Simulation summary

Within PBEsol ΔSCF on r2SCAN+rVV10 geometries, a C atom (in a molecule with no bond to the surface; bonded to 3 H and N; one of 2 alike) of intact adsorbed SiMe3(NMe2) on Ru(0001) slab with H adatoms in threefold fcc sites at full monolayer coverage (adsorbed at a surface density of 0.99 × 10¹⁴ per cm²) (remark: not checked against measurements) is found to have a core-level C 1s binding-energy shift (relative to C bonded to 3 H and N in gaseous SiMe3(NMe2), after adding the adsorbate-free surface's work function) of -1.11 eV.

A C atom (bonded to 3 H and N) of intact adsorbed MeNH2 on Ir(111) slab with a p(2×2) array of O adatoms in threefold fcc positions (¼ monolayer) (adsorbed at a surface density of 0.98 × 10¹⁴ per cm²) was studied in r2SCAN ΔSCF on r2SCAN+rVV10 geometries (remark: not checked against measurements), where its core-level C 1s binding-energy shift (relative to C bonded to 3 H and N in gaseous MeNH2, after adding the adsorbate-free surface's work function) equals -0.40 eV, its initial-state part of the C 1s shift (relative to C bonded to 3 H and N in gaseous MeNH2, after adding the adsorbate-free surface's work function) equals 1.88 eV and its final-state (screening) part of the C 1s shift (relative to C bonded to 3 H and N in gaseous MeNH2, after adding the adsorbate-free surface's work function) equals -2.28 eV.

A C atom (bonded to 3 H and N; 5.7 Å above the adsorbate-free surface's top heavy atom; one of 5 alike) of intact adsorbed HfCp(NMe2)3 on fluorinated m-HfO2(-111) at a coverage of 18.3 F atoms nm⁻² (adsorbed at a surface density of 0.76 × 10¹⁴ per cm²) was studied in HSE06 ΔSCF on r2SCAN+rVV10 geometries (remark: not checked against measurements; the surface is metastable, as it has a lower form; a bond of the surface opens), where its core-level C 1s binding-energy shift (relative to C bonded to 3 H and N in gaseous HfCp(NMe2)3) equals 1.61 eV.

A C atom (in C6MoO5; bonded to O and Mo; one of 5 alike) of reacted Mo(CO)6 (split into C6MoO5 (on Al) and O (on Al)) on pristine aluminum (111) substrate (adsorbed at a surface density of 0.91 × 10¹⁴ per cm²) was studied in RPBE ΔSCF on r2SCAN+rVV10 geometries (remark: not checked against measurements; other products may be lower), where its core-level C 1s binding-energy shift (relative to C bonded to O and Mo in gaseous hexacarbonylmolybdenum, after adding the adsorbate-free surface's work function) equals -3.15 eV.